DFT results

At the SevenNet-l3i5 (machine-learned potential) level, Ca2AsF in Pmmn shows an elastic Debye temperature of 342.1 K.
According to PBEsol, BaCa2Sb2 in P-3m1 has an elastic Debye temperature of 206.0 K.
According to PET-OMat-S (machine-learned potential), NaCaClBr2 in Cmcm has an elastic Debye temperature of 156.1 K.
According to HSE06, RbCdAsBr3Cl3 in P1 has an elastic Debye temperature of 128.8 K.
According to PBEsol, RbKZn2P2 in P-3m1 has an elastic Debye temperature of 318.7 K.
At the HISS level, CsBa2O6At in R-3 shows an elastic Debye temperature of 219.8 K.
At the PBEsol level, CaZn3W4O16 in P2 shows an elastic Debye temperature of 356.6 K.
According to HSE06, MnCuP4 in P2/m has an elastic Debye temperature of 537.0 K.
According to PBEsol, MgCd3Zn3S7 in R3m has an elastic Debye temperature of 275.3 K.
According to PBEsol, Mg2HgZnSe4 in I-42m has an elastic Debye temperature of 208.4 K.
According to PBEsol, Sc2InAlN4 in P2/m has an elastic Debye temperature of 729.1 K.
According to PBEsol, NbPdS2 in P-6m2 has an elastic Debye temperature of 365.6 K.
According to PBEsol, Ba4Hg2BiAsSb2 in Pm has an elastic Debye temperature of 136.8 K.
At the PBEsol level, Cs2TaOCl5 in I4mm shows an elastic Debye temperature of 133.7 K.
At the PBEsol level, WNi in P4/mmm shows an elastic Debye temperature of 383.0 K.
At the PBEsol level, NaLaIn2I6 in R3 shows an elastic Debye temperature of 80.05 K.
At the PBEsol level, TlMgBiBr6 in P312 shows an elastic Debye temperature of 114.1 K.
At the PBEsol level, YLaCu in Cmcm shows an elastic Debye temperature of 188.0 K.
At the r2SCAN level, Cu2ZnCl4 in I-42m shows an elastic Debye temperature of 196.2 K.
At the HSE06 level, Ti2WPd in P4/mmm shows an elastic Debye temperature of 322.4 K.
At the LDA level, BaSrNb2O6 in Fm-3m shows an elastic Debye temperature of 541.4 K.
At the HSE06 level, MoRh2Zn in P4/mmm shows an elastic Debye temperature of 453.2 K.
At the PET-OMAD-S+D3(BJ) (machine-learned potential) level, InGa3Al2P6 in Pmm2 shows an elastic Debye temperature of 393.5 K.
At the PBEsol level, Li2MgCdN2 in R3m shows an elastic Debye temperature of 528.8 K.